formula	space group	case	functional	remark	result
orthorhombic AsFeTa	Pnma, no. 62	Sc_Ta, 1 of 8 replaced	DFT-LDA	-	DOS near E_F (about ±0.4 eV) 0.631 states/eV per atom
tetragonal GeIr₂LaSi	I4mm, no. 107	neutral Vac_Ir, 25-atom supercell	GGA-PBEsol	-	DOS near E_F (about ±0.4 eV) 0.435 states/eV per atom
cubic Cr₃Ni	Pm3̄n, no. 223	Au_Ni, 1 of 8 replaced	r²SCAN	-	DOS near E_F (about ±0.4 eV) 1.297 states/eV per atom
AcFI₂	-	Te_I in a sheet, 1 of 18 replaced	r²SCAN	doubtful: the cell's symmetry or starting geometry may have kept it from a lower structure	computed energy separation between the highest filled and lowest empty states 0.000 eV
(110) tetragonal Fe₃Mn₂Ni₃Pt₂ surface	P4mm, no. 99	5.5 Å thick	HSEsol	not the ground state	workfunction 4.6 eV
bcc V	-	Lu_V, 1 of 32 replaced	r²SCAN	-	DOS near E_F (about ±0.4 eV) 1.550 states/eV per atom
(112̄0) rhombohedral AuBa₂BrO₂ surface	R3̄m, no. 166	6.4 Å thick	SevenNet-l3i5 (machine-learned potential)	-	surface energy σ 0.4 J/m^2
Ba3PtPd4Au4	P2	-	HISS+SOC	-	computed band-gap energy 0.0 eV